DFT results

Formula & Symmetry & System & Theory & Remark & Result \\
\hline
low-density a-InGaZnO4 (ρ = 5.53 g/cm³) & - & O atom (bonded to 1 Ga and 2 Zn; 3.34 Å from the defect) at an O vacancy holding two H (charge 0; as two H on metals; the missing O was bonded to 1 Ga and 2 Zn; nearest metals Zn at 1.7 Å, Ga at 2.2 Å, Zn at 2.6 Å, Zn at 3.3 Å and Ga at 3.7 Å) & r2SCAN & such values missed their lab check; a learned potential made the glass; includes a lasting rearrangement of the glass & electric quadrupole coupling constant C_Q of the O-17 nucleus 5.59 MHz; EFG tensor asymmetry 0.43 \\
rock-salt magnesium oxide & - & interstitial As (As_i), charge +3, no free-carrier scattering, 1e20 defects/cm³ & r2SCAN + T-matrix and Boltzmann transport & this method missed its lab check on dopants that give free carriers; the defect's scattering is probably a little low & average inverse relaxation time for phonon-defect scattering at 2 THz 30 ns⁻¹; average inverse relaxation time for phonon-defect scattering at 3 THz 190 ns⁻¹; average inverse relaxation time for phonon-defect scattering at 4 THz 430 ns⁻¹; average inverse relaxation time for phonon-defect scattering at 6 THz 410 ns⁻¹; average inverse relaxation time for phonon-defect scattering at 8 THz 310 ns⁻¹; average inverse relaxation time for phonon-defect scattering at 12 THz 360 ns⁻¹ \\
[Ni(C5H7O2)(OH)(H2O)3] in aqueous solution & - & octahedral, triplet, ligand bound by 2 carbonyl O; ligand, in any protonation state: acetylacetonate & B3LYP-D4/C-PCM with no outer waters & - & highest harmonic vibrational frequency 3831 cm⁻¹ \\
*SiBr3CH3 → *SiBr3 + *CH3 on the Si-terminated (10-12) facet of NbSi2 & - & - & r2SCAN+rVV10//rev-vdW-DF2 & the same calculation in rev-vdW-DF2 missed its lab check; only an estimate, as no saddle converged; further bonds break past the saddle & energy barrier for the surface reaction from the adsorbed initial state 1.53 eV; TS energy vs. gas-phase reactant 1.02 eV \\
aqueous conversion of [Ca(C6H5O7)(H2O)5]⁻ (dodecahedral, singlet, ligand bound by 1 alcohol OH and 2 carboxyl O, protonated at coordinated alcohol O) to [Ca(C6H5O7)(H2O)3]⁻ (octahedral, singlet, ligand bound by 1 alcohol OH and 2 carboxyl O, protonated at coordinated alcohol O) & - & balanced by liquid water; ligand, in any protonation state: citrate & PBE0-D3(BJ)/SMD//B3LYP-D4 with no outer waters & not checked against measurements & ΔG°(25 °C) -4.5 kJ mol⁻¹ \\
RuAl & Pm-3m & Fe on Al's site & PBEsol & not checked against measurements & E_f − E_f,min for Fe sites, Ru-rich limit bounded by zero native defect formation energy 0.00 eV; E_f − E_f,min for Fe sites, Al-rich limit bounded by zero native defect formation energy 0.84 eV; relative formation energy of Fe (most stable site = 0) at chemical potentials midway between the two limits 0.00 eV \\
3-layer WSe2 with AbA CaC AbA stacking & - & sites lettered from the bottom, anions in capitals & LDA & not checked against measurements & interplanar spacing across the van der Waals gap between layers 1 and 2 from the bottom 3.083 Å; interplanar spacing across the van der Waals gap between layers 2 and 3 from the bottom 3.083 Å \\
OH-terminated amorphous SiO2 (4.1 OH nm⁻²) & - & band of the symmetric C-H stretch of CH3 bonded to N (3 modes per cell) at the reacting site after the step O-H* + Hf(NEtMe)4 → O-Hf(NEtMe)3* + HNEtMe, 1.5 nm² cell & r2SCAN+rVV10 & such values missed their lab check in r2SCAN+rVV10; one small patch, and a learned potential made the glass; the product may have lower forms & ω_harm (lowest mode of the band) 2949 cm⁻¹; max. harmonic freq. in the band 2959 cm⁻¹ \\
thermal ALD of Mo on Mo(321) from MoO2I2, then Al(CH3)3 & - & doses: 10 Pa for 2 s then 100 Pa for 10 s, with 5 s purges & a mean-field microkinetic model on rev-vdW-DF2 (worse than guessing on published processes) & this model missed its lab check; every site acts as a step edge in the model; saturation is unsure, as dense layers rebuild the surface; no growth of Mo, with solid Al2O3 favoured; that may be false, as this functional puts deposition too far uphill & net growth per cycle of molybdenum at a deposition temperature of 400 °C 0.00 atoms/nm² \\
gaseous Hf(NH2)(NMe2)2 & - & name: amidobis(dimethylamido)hafnium & binary-encounter-Bethe (BEB) theory on Hartree-Fock orbitals with an ωB97M-V threshold & not checked against measurements; Hartree-Fock's electronic state may differ from DFT's & Maxwell-averaged electron ionisation rate coefficient ⟨σv⟩ at Te = 2 eV 2.2e-15 m³/s; Maxwell-averaged electron ionisation rate coefficient ⟨σv⟩ at Te = 3 eV 9.5e-15 m³/s; Maxwell-averaged electron ionisation rate coefficient ⟨σv⟩ at Te = 5 eV 4.2e-14 m³/s; Maxwell-averaged electron ionisation rate coefficient ⟨σv⟩ at Te = 10 eV 1.8e-13 m³/s \\
RhCl(PF3)2(ads) → Rh(PF3)2(ads) + Cl(ads) on the Rh(211) surface & - & - & harmonic transition-state theory on RPBE//rev-vdW-DF2 & it probably has a faster way to split & log10 of the site-normalized backward rate constant in s⁻¹ at unit coverages, 300 °C 5.0; common logarithm of the reaction probability per molecule striking the surface from the gas at 300 °C 0.0 \\
e + CBrI2 → Br + CI2+ + 2e (dissociative ionization, gas phase) & - & - & CCSD(T)//ωB97X-D3(BJ) & not checked against measurements & reaction threshold energy from thermochemistry at 0 K 10.51 eV \\
gas-phase reaction Ni(dmamp)2 + H2O → Ni(OH)(dmamp) + Hdmamp & - & dmamp: 1-dimethylamino-2-methyl-2-propoxo & PBE0-D3(BJ) & a ground state's spin is unsure & magnitude of the imaginary frequency at the transition state 259 cm⁻¹; interatomic distance between oxygen and hydrogen in the transition state, for the bond that breaks 1.342 Å; interatomic distance between nickel and oxygen in the transition state, for the bond that breaks 2.152 Å; internuclear distance of the partially formed O-H bond in the activated complex 1.096 Å; internuclear distance of the partially formed Ni-O bond in the activated complex 2.108 Å \\
gas-phase dissociative electron attachment e⁻ + GaH(NMe2) → Ga(NMe2) + H⁻ & - & - & PBE0-D3(BJ)//ωB97X-D3(BJ) & not checked against measurements & reaction threshold energy from thermochemistry at 0 K 0.72 eV \\
strontium-doped HfO2, monoclinic P21/c polymorph, 3.12% cation-site substitution, 1.56% of O sites vacant as compensation & - & clamped to the polar phase's (001) plane at 0% biaxial strain, in its own lowest orientation, one quasi-random Hf31SrO63 cell & PBEsol & not checked against measurements & relative energy (polar Pca2_1 film = 0) -40.9 meV per formula unit \\
clean (0001) facet of Ru & - & reaction HfCp(NMe2)3 → Hf(C5H5)(NMe2)2* + NMe2* (HfCp(NMe2)3 = (cyclopentadienyl)tris(dimethylamido)hafnium) at a full inhibitor layer of butanal (bound by butanal → C4H7O* + ½ H2; 3.8 per nm²), 1.57 nm² cell & r2SCAN+rVV10 & an unconfirmed saddle & r‡(Hf–N) for the reacting atoms 3.37 Å; r‡(N–Ru) for the reacting atoms 2.09 Å \\
gas-phase dissociative ionization e⁻ + Sn(iPr)(NMe2)3 → Sn(NMe2)3⁺ + iPr + 2 e⁻ & - & - & r2SCAN-D4//ωB97X-D3(BJ) & not checked against measurements & reaction threshold energy from thermochemistry at 0 K 8.33 eV \\
isolated C⁰–Si⁰ atom pair & - & lowest electronic state found, head-on collision, by centre-of-mass energy & scalar-relativistic ωB97M-V & not checked against measurements & minimum interatomic separation R_min in a collision at 1000 eV 0.2885 Å; minimum interatomic separation R_min in a collision at 3000 eV 0.1603 Å \\
Si4O5N2/Si(001) & - & Si atom (bonded to 3 Si at 2.36 to 2.41 Å; 2.3 Å from the defect's centre; 3.2 Å into the Si from the interface) at a Si vacancy (charge 0; 1.8 Å into the Si from the interface) in a stack & HSE06 ΔSCF & atoms' shifts narrowly missed their lab check; one small model of the interface; atoms move off their sites; the frozen core made Si's shifts 12% too large in test molecules & BE(Si 2p) − mean BE(Si 2p inside defect-free Si) -0.93 eV \\
Si(110) with a monolayer of F (one on each outermost Si atom) & - & etch step (*Si)SiF3 → *SiF + SiF2(g) (SiF2 leaving; once the site has reacted with 2 F2), 1.25 nm² cell & r2SCAN+rVV10 & this method missed its lab check on barriers & energy barrier 1.57 eV \\
(3-aminopropyl)triethoxysilane adsorbed on β-Si3N4(0001) with 6.0 F and 6.0 NH per nm² & - & coverage 0.67 per nm², intact & r2SCAN+rVV10 & not checked against measurements & adsorption energy, negative when adsorption is favourable -0.97 eV \\
the aqueous cleavage of the Si-O bond of SiF3-OSi(NH2)3 (a cluster model of silicon oxynitride) by acid hydrolysis with H3O⁺ & - & 3 further explicit waters, etchant at 1 mol/L, associative path & ωB97M-V/C-PCM//B3LYP-D4 & this method missed its lab check & ΔG‡(25 °C, largest rise from reactants or any earlier minimum) 27.2 kJ mol⁻¹; log10(k_Eyring/s⁻¹) per bond at 25 °C with 1 mol/L etchant 8.0 \\
intermediate in the aqueous cleavage of the Ti-N bond of Ti(OOH)(OH)2-NHTi(OH)3 (a cluster model of titanium nitride in peroxide) by F⁻ & - & 3 further explicit waters, etchant at 1 mol/L, a path on which the metal first binds the new group; at this point: with the bond whole and a new group other than water on the metal & ωB97M-V/SMD//B3LYP-D4 & - & Wiberg bond index of the Ti–N bond to the leaving group 0.42; IAO charge on the central Ti atom 1.39 e; IAO charge on the leaving N -0.97 e; Wiberg bond index (WBI) for the new Ti-F bond 0.60 \\
amorphous In-Zn oxide (In:Zn = 1:3) & - & O atom (neighbours Zn at 1.91 Å (which has 3 O), Zn at 2.01 Å (4 O), Zn at 2.08 Å (4 O), Zn at 2.11 Å (4 O), Zn at 2.47 Å (5 O)), defect-free, quenched sample 3, 1 eV broadening, energy scale calibrated to ZnO's measured peak & r2SCAN with a full core hole & not checked against measurements; a learned potential made the glass & cross section at the 1st of 3 maxima in the O K-edge NEXAFS spectrum 1.16 Mb; absolute height of the 2nd of 3 peaks in the oxygen K-edge absorption spectrum 0.50 Mb; absolute height of the 3rd of 3 oxygen K-edge absorption peaks 0.42 Mb \\
wurtzite GaN containing 50 at.% scandium relative to total cations & - & (0001) film at +1% biaxial strain, one quasi-random Ga24Sc24N48 cell, lowest unconstrained path found for polarization reversal in 48 formula units & PBEsol & not checked against measurements & activation barrier for ferroelectric switching 49.4 meV per formula unit \\
charge-compensated Y/Sc co-doped polar orthorhombic HfO2 (Pca2_1) with Y on 3.12% and Sc on 3.12% of cation sites and vacancies on 1.56% of O sites & - & stress-free, one quasi-random Hf30YScO63 cell, lowest unconstrained path found for polarization reversal in 32 formula units & r2SCAN+rVV10 & not checked against measurements & activation barrier for ferroelectric switching 51.2 meV per formula unit \\
amorphous indium-zinc oxide (1:1 In:Zn) & - & O atom (neighbours Zn at 1.96 Å (which has 4 O), Zn at 2.02 Å (4 O), In at 2.26 Å (5 O), In at 2.27 Å (6 O); 2.52 Å from the defect) at an O vacancy (charge +2; the missing O was bonded to 2 In and 1 Zn; nearest metals In at 2.1 Å, Zn at 2.2 Å, In at 2.3 Å, Zn at 2.9 Å and In at 2.9 Å) & LAK ΔSCF on r2SCAN geometries & not checked against measurements; a learned potential made the glass; without the cell's charged background, about 0.2 eV higher per unit of positive charge & O 1s BE shift vs. mean O BE of the defect-free film 0.36 eV \\
glassy In2O3 & - & O atom (bonded to 4 In; 2.54 Å from the defect) at an O vacancy (charge 0; the missing O was bonded to 4 In; nearest metals In at 1.6 Å, In at 1.8 Å, In at 2.2 Å, In at 2.5 Å and In at 3.6 Å) & r2SCAN & such values missed their lab check; a learned potential made the glass & electric quadrupole coupling constant C_Q of the O-17 nucleus 2.39 MHz; EFG tensor asymmetry 0.47 \\
ditungsten carbide & P-31m, no. 162 & vacancy-mediated W self-diffusion, self-diffusion, rich limits set by the pure elements or spontaneous vacancies, ignoring other compounds & RPBE on r2SCAN geometries & the same calculation in r2SCAN missed its lab check; diffusion in real samples may be far faster & activation energy of diffusion with equilibrium vacancies, W-rich 4.06 eV; activation energy of diffusion with equilibrium vacancies, C-rich 4.01 eV \\
isolated Xe⁰–Ta⁰ atom pair & - & lowest electronic state found, spin-unrestricted & scalar-relativistic r2SCAN & spin-contaminated, so the true ground state's may differ & excess of α over β electrons at an interatomic distance of 0.5 Å 1 \\
ordered Hf0.5Zr0.5O2 & Pc, no. 7 & Al-H pair (Al_Hf–H_i), polar orthorhombic phase, Hf and Zr in alternate (001) planes, charge -2 & r2SCAN & - & Bader charge of one O atom 1.4 Å from the defect center -1.41 e; Bader charge of one O atom 1.6 Å from the defect center -1.43 e; Bader charge of one O atom 2.3 Å from the defect center -1.29 e; Bader charge of one O atom 2.4 Å from the defect center -1.30 e; Bader charge of one Hf atom 2.5 Å from the defect center 2.61 e; Bader charge of one O atom 2.6 Å from the defect center -1.42 e \\
amorphous In-Ga-Zn oxide (In:Ga:Zn = 3:1:2) & - & O atom (neighbours Ga at 1.86 Å (which has 4 O), Zn at 2.06 Å (4 O), In at 2.12 Å (3 O), In at 2.38 Å (6 O); 4.01 Å from the defect) at an O vacancy holding one H (charge 0; as H on metal; the missing O was bonded to 3 In; nearest metals In at 2.0 Å, In at 2.2 Å, In at 2.4 Å, Zn at 3.4 Å and Zn at 3.5 Å) & HSE06 on r2SCAN geometries & a learned potential made the glass; it may ionize in a larger cell; this form is never the stable one in HSE06 & s contribution to the local spin moment in the PAW sphere 0.013 electrons; p-orbital spin population in the atom's PAW sphere 0.052 electrons \\